DFT results

an optimally tuned hybrid (PBE-based) run on CaSiF6 [R-3] finished: theoretical Eg^dir − Eg (optimally tuned hybrid) = 0.00 eV, tuned short-range Hartree–Fock exchange fraction = 49.2 %, spread of the WF selected for tuning = 2.43 Å²
an optimally tuned hybrid (PBE-based, with a spin-orbit correction) run on MgZn3Se4 [P-4m2] finished: theoretical Eg^dir − Eg (optimally tuned hybrid) = 0.00 eV
an optimally tuned hybrid (PBE-based, with a spin-orbit correction) run on SrAlSiN3 [Cc] finished: theoretical Eg^dir − Eg (optimally tuned hybrid) = 0.13 eV
an optimally tuned hybrid (PBE-based) run on Na2Ca3Si6O16 [P-1] finished: theoretical Eg^dir − Eg (optimally tuned hybrid) = 0.21 eV, tuned short-range Hartree–Fock exchange fraction = 37.9 %, spread of the WF selected for tuning = 0.89 Å²
an optimally tuned hybrid (PBE-based, with a spin-orbit correction) run on CaCdO2 [R-3m] finished: theoretical Eg^dir − Eg (optimally tuned hybrid) = 0.57 eV
an optimally tuned hybrid (PBE-based, with a spin-orbit correction) run on NbBO4 [I41/amd] finished: theoretical Eg^dir − Eg (optimally tuned hybrid) = 0.04 eV
an optimally tuned hybrid (PBE-based, with a spin-orbit correction) run on RbAgSe [P4/nmm] finished: theoretical Eg^dir − Eg (optimally tuned hybrid) = 0.04 eV
an optimally tuned hybrid (PBE-based, with a spin-orbit correction) run on Y2ScH3Te3 [P-62m] finished: theoretical Eg^dir − Eg (optimally tuned hybrid) = 0.01 eV
an optimally tuned hybrid (PBE-based, with a spin-orbit correction) run on CsYHgO3 [Cmcm] finished: theoretical Eg^dir − Eg (optimally tuned hybrid) = 0.19 eV
an optimally tuned hybrid (PBE-based, with a spin-orbit correction) run on RbBF4 [P4/n] finished: theoretical Eg^dir − Eg (optimally tuned hybrid) = 0.15 eV
an optimally tuned hybrid (PBE-based, with a spin-orbit correction) run on YI3 [P63/mmc] finished: theoretical Eg^dir − Eg (optimally tuned hybrid) = 0.00 eV
an optimally tuned hybrid (PBE-based, with a spin-orbit correction) run on Rb3SbS3 [P213] finished: theoretical Eg^dir − Eg (optimally tuned hybrid) = 0.09 eV
an optimally tuned hybrid (PBE-based, with a spin-orbit correction) run on SnI2F2 [I4/mmm] finished: theoretical Eg^dir − Eg (optimally tuned hybrid) = 0.00 eV
an optimally tuned hybrid (PBE-based) run on K3P [P63/mmc] finished: theoretical Eg^dir − Eg (optimally tuned hybrid) = 0.07 eV, tuned short-range Hartree–Fock exchange fraction = 25.4 %, spread of the WF selected for tuning = 3.62 Å²
an optimally tuned hybrid (PBE-based, with a spin-orbit correction) run on vacancy-ordered double perovskite Cs2PdBr6 [Fm-3m] finished: theoretical Eg^dir − Eg (optimally tuned hybrid) = 0.13 eV
an optimally tuned hybrid (PBE-based, with a spin-orbit correction) run on Rb2HgZnF6 [Fm-3m] finished: theoretical Eg^dir − Eg (optimally tuned hybrid) = 0.00 eV
an optimally tuned hybrid (PBE-based, with a spin-orbit correction) run on SrBe2N2 [I4/mcm] finished: theoretical Eg^dir − Eg (optimally tuned hybrid) = 0.12 eV
an optimally tuned hybrid (PBE-based) run on Na2BeSi5O12 [I-4] finished: theoretical Eg^dir − Eg (optimally tuned hybrid) = 0.00 eV, tuned short-range Hartree–Fock exchange fraction = 38.4 %, spread of the WF selected for tuning = 0.88 Å²
an optimally tuned hybrid (PBE-based, with a spin-orbit correction) run on NaIn2AlF6 [Fm-3m] finished: theoretical Eg^dir − Eg (optimally tuned hybrid) = 0.00 eV
an optimally tuned hybrid (PBE-based, from PBEsol's permittivity) run on PmLuO3 [Cm], permittivity: PBEsol (remark: 4f levels left out) finished: theoretical Eg^dir − Eg (optimally tuned hybrid) = 0.16 eV, tuned short-range Hartree–Fock exchange fraction = 25.4 %, spread of the WF selected for tuning = 1.24 Å²
an optimally tuned hybrid (PBE-based, with a spin-orbit correction) run on Ba3P14 [C2] finished: theoretical Eg^dir − Eg (optimally tuned hybrid) = 0.00 eV
an optimally tuned hybrid (PBE-based, with a spin-orbit correction) run on ilmenite NaSbO3 [R-3] finished: theoretical Eg^dir − Eg (optimally tuned hybrid) = 0.14 eV
an optimally tuned hybrid (PBE-based, with a spin-orbit correction) run on LuOCl [P4/nmm] finished: theoretical Eg^dir − Eg (optimally tuned hybrid) = 0.00 eV
an optimally tuned hybrid (PBE-based, with a spin-orbit correction) run on In3O4F [C2/m] finished: theoretical Eg^dir − Eg (optimally tuned hybrid) = 0.46 eV